Calculated properties

[HSE06] N vacancy plus H close to the interface between Si3N4 and a polar face of GaN, d = 1.4 Å into GaN, interface 1: Ga-polar GaN(0001)/Si3N4 (remark: one site in one model; a metastable level; the glass itself may hold the carrier; the passivant doesn't stay bonded at the defect; its depth differs with its charge; this method missed its lab check): trap energy ET − EV for the +4/+3 transition, with respect to the GaN valence band = 0.23 eV, trap energy ET − EV for the +3/+2 transition, with respect to the GaN valence band = 0.00 eV
[r²SCAN] gallium vacancy near the heterointerface of pseudomorphic Al0.5Ga0.5N grown on GaN(0001), 6.2 Å deep in GaN from interface 1, the Ga-polar (0001) face of GaN in contact with Al0.5Ga0.5N, 4-fold N coordinated (remark: one site in one model; the defect moves or rebonds away from this site; the same calculation in HSE06 missed its lab check): trap energy ET − EV for the +3/0 transition, with respect to the GaN valence band = 0.11 eV
[r²SCAN] N-on-O substitution close to the Al2O3/GaN(0001) heterointerface, z = 1.1 Å into the a-Al2O3 from interface 1, GaN Ga face (0001) against amorphous Al2O3, coordinated by 2 Al and 1 Ga (remark: one site in one model; the same calculation in HSE06 missed its lab check): trap energy ET − EV for the 0/-1 transition, with respect to the GaN valence band = 1.08 eV
[HSE06] a Ga vacancy near the interface of SiO2 on GaN(1-100), 6.3 Å into the GaN from interface 1, at a site bonded to 4 N (remark: one site in one model; this method missed its lab check): trap energy ET − EV for the 0/-1 transition, with respect to the GaN valence band = 1.44 eV, CTL (0/-1) depth below the GaN CBM = 1.77 eV, Fermi level above the amorphous SiO2 VBM at which charge states 0 and -1 have equal formation energy = 2.34 eV, trap level (0/-1) below EC of a-SiO2 = 5.14 eV, trap energy ET − EV for the -1/-2 transition, with respect to the GaN valence band = 1.85 eV, CTL (-1/-2) depth below the GaN CBM = 1.36 eV
[r²SCAN] Ga vacancy with 2 extra H atoms near the Al2SiO5/GaN(0001) interface, d = 3.5 Å into GaN, interface 1: Ga-polar GaN(0001)/Al2SiO5 (remark: one site in one model; a metastable level in HSE06; includes a wider rearrangement of the stack; an unsure charge correction; the same calculation in HSE06 missed its lab check): trap energy ET − EV for the +3/+2 transition, with respect to the GaN valence band = 1.19 eV